AlGaSb2(010) surface [#26], 22.5 Å film by DFT (r2SCAN) → conduction band minimum below the vacuum level 4.00 eV
SnPb2SeTe2(10-10) surface [#164], 7.8 Å film by DFT (PBE) → ionization energy 4.73 eV
Pd3Pt3Si2Ge [#174] by PET-OMat-S (machine-learned potential) → volume per atom 15.1 Å^3/atom
MoGa2O6 [#136], Hg-on-Ga substitution, 1 in 8 by DFT (PBE) → substitutional energy 5.53 eV
Mo4STe7 [P3m1], neutral Cu interstitial, 36-atom cell by hybrid DFT (HSE06) (remark: doubtful) → total spin magnetic moment of the cell 0.500 μ_B, highest spin moment of any atom 0.221 μ_B
hafnium orthosilicate [#109] by r2SCAN+rVV10 (remark: doubtful: the cell and its end members may not have kept one structure) → ΔH_mix relative to HfO2 (P42/mnm) and SiO2 (P42/mnm) 180.8 meV atom⁻¹
CdCaC2O6 [#14] by mBJ (remark: doubtful) → hole effective mass m_h* harmonically averaged over directions 3.711 m_e
Mg5Ge(10-10) surface [#155], 4.7 Å film by SevenNet-l3i5 (machine-learned potential) → E_surf 0.54 J/m2
δ′-niobium mononitride [#194], neutral N self-interstitial, 36-atom cell by DFT (PBEsol) → density of states within about 0.4 eV of the Fermi energy 0.207 states/eV per atom
In2SeS [P63mc], sheet, 1 layer by HSE06@PBE → calculated band gap 2.46 eV
HgMg2S2Se [#156], neutral Mg vacancy (next to 3 S and 1 Se), 24-atom cell by DFT (PBEsol) (remark: doubtful) → total spin magnetic moment of the cell 0.222 μ_B, highest spin moment of any atom 0.093 μ_B
Ge9Si [#160], In-on-Si substitution, 1 in 4 by DFT (PBE) (remark: doubtful) → total spin magnetic moment of the cell 0.411 μ_B, highest spin moment of any atom 0.035 μ_B
Sn3GeO8 [Pmmm], neutral Sn vacancy (site 2 of 3), 24-atom cell, from the pure elements by r2SCAN+rVV10 (remark: doubtful: it includes the strain energy of another functional's geometry) → E_form 13.53 eV
BaNCSCl(010) surface [#11], 4.6 Å film by PBEsol+D3 → conduction band minimum below the vacuum level 2.28 eV
Pb2W(0001) surface [#180], 12.7 Å film by DFT (PBE) → E_vac − E_F 4.12 eV
scheelite-type hafnium germanate(001) surface, 5.2 Å film by HSE06@PBE → calculated min. direct gap 5.578 eV
CaMg2Bi2 [P-3m1], (11-20) surface, 7.1 Å film by HSE06@PBE → calculated min. direct gap 0.874 eV
Ti4ZrSr5O15 [#166], neutral Ti vacancy (site 1 of 2), 25-atom cell by DFT (PBE) → total spin magnetic moment of the cell 4 μ_B, highest spin moment of any atom 0.513 μ_B
HfNbAlC [P-3m1], neutral Hf-on-Nb antisite, 32-atom cell by DFT (PBE) → density of states within about 0.4 eV of the Fermi energy 0.340 states/eV per atom
SiGe [#1], neutral Ge vacancy (site 1 of 6), 24-atom cell, Si-rich by SevenNet-0 (machine-learned potential) (remark: doubtful: the cell, or its vacuum, may be too small for this result) → E_form 2.34 eV
indium triphosphide [#166], neutral In vacancy, 32-atom cell, In-rich by PBE+D3(BJ) (remark: doubtful: it includes the strain energy of another functional's geometry) → E_form 3.06 eV
stishovite (silicon dioxide), (100) surface, 6.3 Å film by PBEsol+D3(BJ) → ionization energy 8.75 eV; vs expt.: SiO2 (amorphous): ionisation energy 9.4 eV
ZnCdSe2(11-20) surface [#156], 4.1 Å film by HSE06@PBE → conduction band minimum below the vacuum level 3.20 eV
calcium sulphide [#166], P-on-S substitution, under +1.2% of biaxial strain in the (111) plane, 1 in 16 by DFT (PBEsol) (remark: doubtful: it includes the strain energy of another functional's geometry) → substitutional energy 3.55 eV
Bi2SbAsSeTe5 [#6] by hybrid DFT (HSE06) → calculated band gap 0.32 eV
Ni2Ti2GeSi(010) surface [#11], 3.7 Å film by MACE-MPA-0 (machine-learned potential) → E_surf 2.03 J/m2
HfRu, (110) film, about 9 Å thick by DFT (PBEsol) → E_vac − E_F 4.14 eV
In5Mg, film, in (10-10) orientation,, about 10 Å thick ({11-20} on the underlying hexagonal axes) by r2SCAN+D3(BJ)-ATM → E_vac − E_F 4.12 eV
AlYN2(11-20) surface [#160], 3.4 Å film by DFT (PBE) → conduction band minimum below the vacuum level 1.99 eV
MoSSe [#187], As-on-Se substitution, 1 in 8 by optB86b-vdW (remark: doubtful) → total spin magnetic moment of the cell 0.228 μ_B, highest spin moment of any atom 0.033 μ_B
TiO2 [Pnma], (010) surface, 3.7 Å film by DFT (PBEsol) → average nearest-neighbour interatomic distance 1.806 Å, slab thickness d between the centres of the outermost atoms 2.329 Å, shortest interatomic distance 1.801 Å
4H-SnS2 [P63mc], sheet, 3 layers by HSE06@PBE → ionization energy 7.20 eV; vs expt.: SnS2 (P-3m1): ionisation energy 6.44 eV (single crystal, 300 K, slight surface contamination, possible band bending, XPS)